At the PBEsol level, a random distribution of W on the Mo sublattice of cubic Mo (molybdenum) in Im-3m, No. 229 (25.0 defects per 100 lattice sites) shows a shortest distance from W to the nearest W of 2.71 Å, a shortest distance from W to the nearest Mo of 2.70 Å and a shortest distance from Mo to the nearest Mo of 2.70 Å.

At the PBEsol level, Ru₆₀W₁₅C₂₅ as a non-crystalline solid (melt-and-quench method) (remark: some light atoms bonded to each other; a learned potential made the glass) shows a shortest distance from W to the nearest W of 2.72 Å, a shortest distance from W to the nearest C of 2.01 Å, a shortest distance from W to the nearest Ru of 2.42 Å, a shortest distance from C to the nearest C of 1.44 Å, a shortest distance from C to the nearest Ru of 1.90 Å and a shortest distance from Ru to the nearest Ru of 2.40 Å.

At the PBEsol level, a random distribution of W on the Ti sublattice of orthorhombic TiSi₂ (titanium disilicide) in Fddd, No. 70 (Ti-site fraction 19%, overall site fraction 6.2/100) shows a shortest distance from W to the nearest W of 3.17 Å, a shortest distance from W to the nearest Ti of 3.14 Å, a shortest distance from W to the nearest Si of 2.53 Å, a shortest distance from Ti to the nearest Ti of 3.14 Å, a shortest distance from Ti to the nearest Si of 2.51 Å and a shortest distance from Si to the nearest Si of 2.48 Å.